Calculated properties

* TaSbO5 [I4mm], P = 4.5 GPa: PBE lattice constant a 5.299 Å, lattice constant c 9.035 Å, density 5.010 g/cm³, mean distance to the nearest neighbour 1.887 Å, shortest distance from Ta to its first shell of neighbours 1.844 Å, longest distance from Ta to its first shell of neighbours 1.921 Å